First-principles data

r2SCAN+rVV10 predicts that La2VTe5 in No. 2 has a density of 6.74 g/cm³, an energy above competing phases of 29 meV/atom, a cohesive energy of 4.60 eV/atom and a states at Fermi level of 0.19 per eV per atom.
DFT (r2SCAN) predicts that Y8Si in No. 164 has a density of 4.27 g/cm³, an energy above competing phases of 145 meV/atom, a cohesive energy of 4.27 eV/atom and a states at Fermi level of 0.85 per eV per atom.
DFT (r2SCAN) gives NiAl2ZrN4 in No. 7 a density of 4.98 g/cm³, an energy above competing phases of 93 meV/atom and a cohesive energy of 5.84 eV/atom.
r2SCAN+rVV10 predicts that HgZn2O3 in No. 4 has a density of 7.99 g/cm³, an energy above competing phases of 66 meV/atom and a cohesive energy of 3.30 eV/atom.
DFT (r2SCAN) predicts that Ti4O3N2 in No. 12 has a density of 4.98 g/cm³, an energy above competing phases of -1 meV/atom, a cohesive energy of 6.72 eV/atom and a states at Fermi level of 0.30 per eV per atom.
DFT (r2SCAN) gives Al2MoO5 in No. 58 a density of 4.06 g/cm³, an energy above competing phases of 85 meV/atom and a cohesive energy of 6.15 eV/atom.
DFT (r2SCAN) predicts that disilicon trioxide (Si2O3) in No. 167 has a density of 2.27 g/cm³ and a cohesive energy of 6.16 eV/atom.
When MnSi2 (tetragonal) is measured, the density is 5.24 g/cm³. DFT (r2SCAN) gives manganese disilicide (MnSi2) in No. 123 a density of 4.81 g/cm³, an energy above competing phases of 44 meV/atom, a cohesive energy of 4.38 eV/atom and a states at Fermi level of 0.35 per eV per atom.
When LiFe6Ge4 (monoclinic, C2/m) is measured, the density is 7.1 g/cm³ (directly measured, not X-ray density). DFT (r2SCAN) gives LiFe6Ge4 in No. 166 a density of 7.27 g/cm³, an energy above competing phases of 0 meV/atom, a cohesive energy of 4.21 eV/atom and a states at Fermi level of 0.34 per eV per atom.
DFT (r2SCAN) predicts that Ti3Si in No. 82 has a density of 4.38 g/cm³, an energy above competing phases of 23 meV/atom, a cohesive energy of 5.19 eV/atom and a states at Fermi level of 0.90 per eV per atom.
DFT (r2SCAN) gives Ba2GaSe3 in No. 5 a density of 4.53 g/cm³, an energy above competing phases of 84 meV/atom and a cohesive energy of 4.16 eV/atom.
When BiVO4 (pucherite, Pbcn) is measured, the density is 6.57 g/cm³ (calculated from X-ray cell). DFT (r2SCAN) predicts that bismuth orthovanadate (BiVO4) in No. 11 has a density of 6.68 g/cm³, an energy above competing phases of 79 meV/atom and a cohesive energy of 5.09 eV/atom.
DFT (r2SCAN) gives MgHfAl in No. 59 a density of 6.54 g/cm³, an energy above competing phases of 144 meV/atom, a cohesive energy of 4.06 eV/atom and a states at Fermi level of 0.45 per eV per atom.
r2SCAN+rVV10 gives Cs2AgBi in No. 63 a density of 5.69 g/cm³, an energy above competing phases of -6 meV/atom and a cohesive energy of 2.25 eV/atom.
DFT (r2SCAN) gives Ag3PdGaO4 in P-3m1 a density of 7.87 g/cm³, an energy above competing phases of 56 meV/atom, a cohesive energy of 3.76 eV/atom and a states at Fermi level of 0.19 per eV per atom.
r2SCAN+U predicts that Li5Fe7O3F13 in No. 1 has a density of 3.75 g/cm³ and an energy above competing phases of 61 meV/atom.
r2SCAN+rVV10 gives ScSbSe2 in No. 166 a density of 5.11 g/cm³, an energy above competing phases of 174 meV/atom, a cohesive energy of 4.22 eV/atom and a states at Fermi level of 0.18 per eV per atom.
DFT (r2SCAN) gives NbInSn in P-1 a density of 8.02 g/cm³, an energy above competing phases of 20 meV/atom, a cohesive energy of 4.14 eV/atom and a states at Fermi level of 0.45 per eV per atom.
DFT (r2SCAN) gives ordered NiGa0.5Al1.5As in No. 156 (NM calculation) a density of 4.84 g/cm³, a cohesive energy of 3.91 eV/atom and a states at Fermi level of 0.326 per eV per atom.
r2SCAN+U predicts that Fe21Ga7O40 in P1 has a density of 5.20 g/cm³ and an energy above competing phases of 35 meV/atom.
r2SCAN+U gives GaV2O5 in No. 15 a density of 4.40 g/cm³.
r2SCAN+rVV10 predicts that CuNiCoSnS4 in No. 7 has a density of 4.71 g/cm³, an energy above competing phases of 88 meV/atom and a cohesive energy of 4.14 eV/atom.
r2SCAN+rVV10 gives YPtTiTe5 in P1 a density of 6.83 g/cm³, an energy above competing phases of 94 meV/atom, a cohesive energy of 4.37 eV/atom and a states at Fermi level of 0.34 per eV per atom.
r2SCAN+rVV10 predicts that CoNi2Zn2P2S2 in No. 166 has a density of 5.31 g/cm³, an energy above competing phases of 272 meV/atom, a cohesive energy of 3.95 eV/atom and a states at Fermi level of 0.13 per eV per atom.